Calculated properties

Q: What does PBEsol, harmonic give for K4BaBi2 (space group R3m) (element: Ba)?
A: The PBEsol frequency of the lowest zone-center optical mode (imaginary shown as negative) is 36 cm^-1, the highest Γ-point phonon frequency without LO-TO splitting (PBEsol) is 132 cm^-1, the lowest phonon frequency at cell-doubling q-points (PBEsol, negative if imaginary) is 22 cm^-1, the largest imaginary phonon frequency from PBEsol (shown as negative, 0 if none) is 0 cm^-1, the PBEsol highest phonon frequency ω_max is 142 cm^-1 and the centroid of the PBEsol phonon density of states is 76 cm^-1.

Task: estimate the r2SCAN result for CaThNi8B2 (space group P6/mmm).
Answer: cell volume per atom 12.3 Å³ per atom

Task: estimate the HSE06 result for LiBiSe2 (space group No. 141).
Answer: computed energy band gap 0.84 eV

Task: estimate the r2SCAN result for Be(ClO2)2 (space group No. 5).
Answer: magnetic moment 0.00 μB per atom

Q: What does HSE06 give for LiTm2PS2 (space group R3m) (remark: 4f levels left out)?
A: The computed Eg (direct) is 1.85 eV.

Task: estimate the r2SCAN result for CoSn2 (space group No. 225).
Answer: flat-surface solar absorptance 46 %, −Re(ε)/Im(ε) at a wavelength of 633 nm 0.00, R at 633 nm 54 % and light transmittance τv for a 10-nm-thick layer 20 %

Task: estimate the r2SCAN result for ScTaC2 (space group No. 141).
Answer: electrical resistivity at 300 K 23.5 uOhm cm

Q: What does r2SCAN give for Na2S2O6 (space group No. 150) (window: 120 400)?
A: The Raman shift of the strongest line from 120 to 400 cm⁻¹ is 297 cm^-1, the Raman efficiency of the most intense line between 120 and 400 cm⁻¹ is 73.4 10⁻⁹ per cm and steradian, the total Raman scattering efficiency in the 120–400 cm⁻¹ range (excluding LO modes) is 134.9 10⁻⁹ per cm and steradian, the integrated intensity of the strongest Raman peak between 120 and 400 cm⁻¹ relative to the whole spectrum is 27 % and the highest zone-centre vibrational wavenumber excluding the longitudinal-optical (LO) shift is 1273 cm^-1.

Task: estimate the r2SCAN result for ZrTe2 (space group Fd-3m).
Answer: magnetic moment 0.00 μB per atom

Q: What does r2SCAN give for Zr2PtGa2 (space group No. 127)?
A: The density is 9.63 g/cm3, the energy relative to competing phases is 19 meV per atom, the cohesive energy is 5.47 eV atom⁻¹ and the D(EF) is 0.33 per eV per atom.

Task: estimate the HSE06+D3 result for SiSbH (space group No. 36).
Answer: computed energy band gap 1.80 eV

Task: estimate the PBE result for Li3InH (space group No. 221).
Answer: magnetic moment 0.00 μB per atom

Q: What does PBEsol give for Ca2Al3Si (space group No. 166) (wavelength: 633, thickness: 10)?
A: The CIE 1976 colour parameter b* is 2, the chroma C* is 2, the flat-surface solar absorptance is 37 %, the daylight transmittance at a film thickness of 10 nm is 18 %, the width of the photon-energy range with indefinite permittivity is 0.00 eV and the reflectance difference between polarizations at 633 nm is 4 points.

Q: What does r2SCAN, from the Fermi surface give for NbMnSi (space group No. 189)?
A: The average plasma frequency is 1.82 eV.

Q: What does vdW-DF3-opt2 give for AgCd2NbF6 (space group No. 162)?
A: The ΔHf is -2.22 eV atom⁻¹.

Task: estimate the r2SCAN+rVV10 result for Y3SnB (space group No. 221).
Answer: cell volume per atom 25.1 Å³ per atom